First-principles data

(001) face of silicon (2×1 structure, rest of the surface covered with H), band of the C-Si stretch of SiH2 bonded to C and Cl (mixed with the Si-C stretch of C bonded to four Si; one mode per cell) at the reacting site after the step SiH2Cl2(g) → SiH2Cl* + Cl* (at the two atoms of one dimer (bare Si and bare C)), 2.4 nm² cell by rev-vdW-DF2 (remark: the product may have lower forms) => harmonic wavenumber 756 cm-1
(101) surface of α-cristobalite SiO2 with 4.9 Q³ silanols/nm², loss peak (mostly the O-H stretch of hydrogen-bonded OH bonded to Si) in the infrared difference spectrum (after less before, reacting groups only, field normal to the surface, 20 cm-1 line width) of the step Hf-O-H* + Zr(NMe2)4 → Hf-O-Zr(NMe2)3* + HNMe2 (earlier: HfCl4 binds at O-H and loses Cl as HCl, then H2O replaces the grafted group's Cl with OH, releasing HCl (three times)), 1.6 nm² cell by r2SCAN+rVV10 (remark: such values missed their lab check in r2SCAN+rVV10; the product may have lower forms) => harmonic wavenumber 3357 cm-1